| Formula | Theory | Remark | Result |
|---|---|---|---|
| a-Te-S-As (31 at.% S and 13 at.% As, balance Te) | r2SCAN+rVV10 | a learned potential made the glass | harmonic c_V at 500 K 0.268 J g⁻¹ K⁻¹; harmonic c_V at 600 K 0.270 J g⁻¹ K⁻¹ |
| a-Hf-Lu-Ti-O (cation ratio Hf:Lu:Ti = 80:12:8) | r2SCAN+rVV10 | a learned potential made the glass | harmonic c_V at 100 K 0.118 J g⁻¹ K⁻¹; harmonic c_V at 150 K 0.176 J g⁻¹ K⁻¹; harmonic c_V at 200 K 0.222 J g⁻¹ K⁻¹; harmonic c_V at 250 K 0.256 J g⁻¹ K⁻¹; harmonic c_V at 300 K 0.281 J g⁻¹ K⁻¹; harmonic c_V at 400 K 0.313 J g⁻¹ K⁻¹ |
| a-Te-Ge (22 at.% Ge, balance Te) | r2SCAN+rVV10 | a learned potential made the glass | harmonic c_V at 500 K 0.214 J g⁻¹ K⁻¹; harmonic c_V at 600 K 0.214 J g⁻¹ K⁻¹ |
| a-Hf-Si-Mg-Ti-O (cation ratio Hf:Si:Mg:Ti = 45:28:18:9) | r2SCAN+rVV10 | a learned potential made the glass | harmonic c_V at 100 K 0.152 J g⁻¹ K⁻¹; harmonic c_V at 150 K 0.234 J g⁻¹ K⁻¹; harmonic c_V at 200 K 0.300 J g⁻¹ K⁻¹; harmonic c_V at 250 K 0.351 J g⁻¹ K⁻¹; harmonic c_V at 300 K 0.391 J g⁻¹ K⁻¹; harmonic c_V at 400 K 0.445 J g⁻¹ K⁻¹ |
| a-(Al0.68La0.32)2O3 | r2SCAN+rVV10 | a learned potential made the glass | harmonic c_V at 500 K 0.620 J g⁻¹ K⁻¹; harmonic c_V at 600 K 0.646 J g⁻¹ K⁻¹ |
| a-Si-Ca-La-O (cation ratio Si:Ca:La = 54:35:11) | r2SCAN+rVV10 | a learned potential made the glass | harmonic c_V at 500 K 0.780 J g⁻¹ K⁻¹; harmonic c_V at 600 K 0.818 J g⁻¹ K⁻¹ |
| a-Si-Ti-Nb-O (cation ratio Si:Ti:Nb = 37:32:31) | r2SCAN+rVV10 | a learned potential made the glass | harmonic c_V at 100 K 0.233 J g⁻¹ K⁻¹; harmonic c_V at 150 K 0.358 J g⁻¹ K⁻¹; harmonic c_V at 200 K 0.459 J g⁻¹ K⁻¹; harmonic c_V at 250 K 0.538 J g⁻¹ K⁻¹; harmonic c_V at 300 K 0.601 J g⁻¹ K⁻¹; harmonic c_V at 400 K 0.689 J g⁻¹ K⁻¹ |
| Fe-B-Co-Hf amorphous alloy (24 at.% B, 7 at.% Co and 7 at.% Hf, balance Fe) | r²SCAN | a learned potential made the glass | harmonic c_V at 500 K 0.432 J g⁻¹ K⁻¹; harmonic c_V at 600 K 0.440 J g⁻¹ K⁻¹ |
| a-Si0.685B0.137N0.178:H (27 at.% H, ρ = 1.971 g/cm³) | r2SCAN+rVV10 | a learned potential made the glass | harmonic c_V at 500 K 1.10 J g⁻¹ K⁻¹; harmonic c_V at 600 K 1.17 J g⁻¹ K⁻¹ |
| a-Hf-Al-Si-O (cation ratio Hf:Al:Si = 50:39:11) | r2SCAN+rVV10 | a learned potential made the glass | harmonic c_V at 500 K 0.456 J g⁻¹ K⁻¹; harmonic c_V at 600 K 0.476 J g⁻¹ K⁻¹ |
| Zr-Au-Ni-Si amorphous alloy (13 at.% Au, 12 at.% Ni and 10 at.% Si, balance Zr) | r²SCAN | a learned potential made the glass | harmonic c_V at 100 K 0.180 J g⁻¹ K⁻¹; harmonic c_V at 150 K 0.218 J g⁻¹ K⁻¹; harmonic c_V at 200 K 0.235 J g⁻¹ K⁻¹; harmonic c_V at 250 K 0.245 J g⁻¹ K⁻¹; harmonic c_V at 300 K 0.250 J g⁻¹ K⁻¹; harmonic c_V at 400 K 0.256 J g⁻¹ K⁻¹ |
| amorphous Si53Y24Zr23 oxynitride with 30% N | r2SCAN+rVV10 | a learned potential made the glass | harmonic c_V at 100 K 0.196 J g⁻¹ K⁻¹; harmonic c_V at 150 K 0.308 J g⁻¹ K⁻¹; harmonic c_V at 200 K 0.399 J g⁻¹ K⁻¹; harmonic c_V at 250 K 0.472 J g⁻¹ K⁻¹; harmonic c_V at 300 K 0.530 J g⁻¹ K⁻¹; harmonic c_V at 400 K 0.612 J g⁻¹ K⁻¹ |
| Co-P-Ta amorphous alloy (19 at.% P and 16 at.% Ta, balance Co) | r²SCAN | a learned potential made the glass | harmonic c_V at 500 K 0.328 J g⁻¹ K⁻¹; harmonic c_V at 600 K 0.332 J g⁻¹ K⁻¹ |
| amorphous Hf75Sr19Al6 oxynitride with 28% N | r2SCAN+rVV10 | a learned potential made the glass | harmonic c_V at 100 K 0.126 J g⁻¹ K⁻¹; harmonic c_V at 150 K 0.181 J g⁻¹ K⁻¹; harmonic c_V at 200 K 0.223 J g⁻¹ K⁻¹; harmonic c_V at 250 K 0.255 J g⁻¹ K⁻¹; harmonic c_V at 300 K 0.279 J g⁻¹ K⁻¹; harmonic c_V at 400 K 0.309 J g⁻¹ K⁻¹ |
| a-Sb-Se-Ge-Te (25 at.% Se, 24 at.% Ge and 23 at.% Te, balance Sb) | r2SCAN+rVV10 | a learned potential made the glass | harmonic c_V at 500 K 0.245 J g⁻¹ K⁻¹; harmonic c_V at 600 K 0.246 J g⁻¹ K⁻¹ |
| a-Hf33.6Sc3.3O44.8N18.3 | r2SCAN+rVV10 | a learned potential made the glass | harmonic c_V at 500 K 0.312 J g⁻¹ K⁻¹; harmonic c_V at 600 K 0.323 J g⁻¹ K⁻¹ |